Computed values

Zr2GaSb3 [P-4m2], neutral Ga-on-Zr antisite, 24-atom cell | DFT (LDA) | electronic DOS in a window of about ±0.4 eV centered on the Fermi energy 0.506 states/eV per atom
Sr3Pt7Zn2 [C2/m], neutral Pt-on-Zn antisite, 48-atom cell | r2SCAN+SOC | electronic DOS in a window of about ±0.4 eV centered on the Fermi energy 0.469 states/eV per atom
hexagonal Nb3Te4 [P63/m], Ag replacing Nb, substituted fraction x = 1/12 | DFT (r2SCAN) | electronic DOS in a window of about ±0.4 eV centered on the Fermi energy 0.411 states/eV per atom
tetragonal Pd4AgZn5 [P4/mmm], Pt replacing Ag, substituted fraction x = 1/4 | DFT (r2SCAN) | electronic DOS in a window of about ±0.4 eV centered on the Fermi energy 0.248 states/eV per atom
L12 VIr3, Ag replacing vanadium, substituted fraction x = 1/8 | hybrid DFT (HSE06) | electronic DOS in a window of about ±0.4 eV centered on the Fermi energy 0.446 states/eV per atom
RhBiS2 [R-3m], Mn substituting for Rh, 25% Mn | OFR2 | electronic DOS in a window of about ±0.4 eV centered on the Fermi energy 0.272 states/eV per atom | degree of spin polarisation around EF 28.97 % | highest spin moment of any atom 3.479 Bohr magnetons
ScHfN2 [P4/mmm], Sn substituting for Hf, 1 in 8 | hybrid DFT (HSE06) | electronic DOS in a window of about ±0.4 eV centered on the Fermi energy 0.204 states/eV per atom
2H-tantalum diselenide [P63/mmc] | r2SCAN+D3(BJ) | electronic DOS in a window of about ±0.4 eV centered on the Fermi energy 0.629 states/eV per atom
gamma-TiAl [P4/mmm], Rh substituting for Ti, 12.5% Rh | DFT (LDA) | electronic DOS in a window of about ±0.4 eV centered on the Fermi energy 0.923 states/eV per atom
tetragonal VCoPtPd [I-4m2], Fe replacing Co, substituted fraction x = 1/8 | DFT (PBEsol) (remark: doubtful) | electronic DOS in a window of about ±0.4 eV centered on the Fermi energy 1.024 states/eV per atom | degree of spin polarisation around EF -40.07 % | total spin moment ms of the cell 5.322 Bohr magnetons | highest spin moment of any atom 2.507 Bohr magnetons
trigonal W3VS7Se [P3m1], Te replacing Se, substituted fraction x = 1/4 | DFT (r2SCAN) | electronic DOS in a window of about ±0.4 eV centered on the Fermi energy 0.128 states/eV per atom | degree of spin polarisation around EF -41.97 % | total spin moment ms of the cell 3.68 Bohr magnetons | highest spin moment of any atom 0.923 Bohr magnetons
orthorhombic CrCoB [Fmmm], neutral antisite Co on the Cr sublattice, periodic cell with 36 atoms | DFT (r2SCAN) (remark: doubtful) | electronic DOS in a window of about ±0.4 eV centered on the Fermi energy 0.564 states/eV per atom | degree of spin polarisation around EF 6.78 % | total spin moment ms of the cell 15.49 Bohr magnetons | highest spin moment of any atom 1.744 Bohr magnetons
monoclinic ordered ScP0.25As0.25Sb0.5 [P2/m], Se replacing As, substituted fraction x = 1/4 | DFT (LDA) | electronic DOS in a window of about ±0.4 eV centered on the Fermi energy 0.261 states/eV per atom
Nb8Pd [I4/mmm] | DFT (r2SCAN) | electronic DOS in a window of about ±0.4 eV centered on the Fermi energy 0.879 states/eV per atom
La3Pt4Ge2Si2 [Immm], neutral Pt vacancy (4-fold site), 33-atom cell | DFT (r2SCAN) | electronic DOS in a window of about ±0.4 eV centered on the Fermi energy 0.574 states/eV per atom
Ta2WMoS8 [P3m1] | optB86b-vdW | electronic DOS in a window of about ±0.4 eV centered on the Fermi energy 0.330 states/eV per atom
orthorhombic Cu3SbS4 [Fmm2] | GAM | electronic DOS in a window of about ±0.4 eV centered on the Fermi energy 0.256 states/eV per atom
tetragonal CoPt4Ni4 [I4/mmm], Fe replacing Ni, substituted fraction x = 1/12 | DFT (r2SCAN) | electronic DOS in a window of about ±0.4 eV centered on the Fermi energy 0.930 states/eV per atom | degree of spin polarisation around EF -56.95 % | total spin moment ms of the cell 22.76 Bohr magnetons | highest spin moment of any atom 3.340 Bohr magnetons
tetragonal LaZnNiGe2 [I-4m2], In replacing Zn, substituted fraction x = 1/5 | optB88-vdW | electronic DOS in a window of about ±0.4 eV centered on the Fermi energy 0.283 states/eV per atom
Zr5Pt3 [P63/mcm] | r2SCAN+rVV10+SOC | electronic DOS in a window of about ±0.4 eV centered on the Fermi energy 0.893 states/eV per atom
Y2Fe2CSi2 [C2/m] | DFT (LDA) | electronic DOS in a window of about ±0.4 eV centered on the Fermi energy 0.487 states/eV per atom
hexagonal TaCo6Si6 [P6/mmm] | hybrid DFT (HSE06) | electronic DOS in a window of about ±0.4 eV centered on the Fermi energy 0.260 states/eV per atom
tetragonal CaLa2SbN [P4/mmm], neutral antisite La on the Ca sublattice, periodic cell with 40 atoms | rev-vdW-DF2 | electronic DOS in a window of about ±0.4 eV centered on the Fermi energy 0.618 states/eV per atom
tetragonal Pt3Al [P4/mbm], Au replacing Pt (site 2 of 3), substituted fraction x = 1/24 | rev-vdW-DF2 | electronic DOS in a window of about ±0.4 eV centered on the Fermi energy 0.499 states/eV per atom
tetragonal NbRu3Si2 [P4/mmm] | r2SCAN+D3(BJ) (remark: doubtful) | electronic DOS in a window of about ±0.4 eV centered on the Fermi energy 0.485 states/eV per atom
B1 cadmium oxide, Bi replacing Cd, substituted fraction x = 1/16 | optB86b-vdW | electronic DOS in a window of about ±0.4 eV centered on the Fermi energy 0.049 states/eV per atom
rhombohedral Ti4WAl2C3 [R3m], neutral Ti-site vacancy (site 1 of 4), periodic cell with 40 atoms | hybrid DFT (HSE06) | electronic DOS in a window of about ±0.4 eV centered on the Fermi energy 0.260 states/eV per atom
Ba6PN2 [P-1] | DFT (r2SCAN) | electronic DOS in a window of about ±0.4 eV centered on the Fermi energy 0.514 states/eV per atom
orthorhombic Rh2Si [Pnma] | DFT (PBEsol) | electronic DOS in a window of about ±0.4 eV centered on the Fermi energy 0.649 states/eV per atom
monoclinic CaLa2Ru [C2/m], neutral antisite Ru on the La sublattice (3-fold site), periodic cell with 24 atoms | SCAN+rVV10 | electronic DOS in a window of about ±0.4 eV centered on the Fermi energy 0.811 states/eV per atom
Y2Rh2In [C2/m], Sc substituting for Y, 1 in 12 | hybrid DFT (HSE06) | electronic DOS in a window of about ±0.4 eV centered on the Fermi energy 0.480 states/eV per atom
rhombohedral MgRh3Zn2O8 [R-3m], neutral Rh-site vacancy, periodic cell with 28 atoms | r2SCAN+D3(BJ)+SOC | electronic DOS in a window of about ±0.4 eV centered on the Fermi energy 0.525 states/eV per atom